| Crystal | Symmetry | Theory | Frequency of the lowest Γ-point optical mode (negative values denote imaginary frequencies) [1/cm] |
|---|---|---|---|
| cubic CdIr$_{2}$Sc | Fm-3m, No. 225 | DFT-PBEsol | 116.4 |
| Sn4GeSe5 | I4 | PET-OMat-S (machine-learned potential) | -40.29 |
| orthorhombic TaSc$_{2}$N$_{3}$O | Immm, No. 71 | DFT-PBEsol | -347.8 |
| monoclinic GaAlHgSe$_{2}$Te$_{2}$ | C2, No. 5 | MACE-MPA-0+D3(BJ) (machine-learned potential) | 40.09 |